DFT results

Formula & Symmetry & System & Method & Result \\
\hline
ordered CaBr$_{1.5}$I$_{0.5}$ & P-6m2, No. 187 & in the Cd$_{2}$Br$_{3}$I lattice & DFT-PBE & theoretical band gap 3.44 eV \\
Ta3SeI7 & P63mc & at 8 GPa & PET-MAD-S 1.6+D3(BJ) (machine-learned potential) & lowest ω$_{opt}$(Γ) (< 0 if imaginary) 32.62 1/cm \\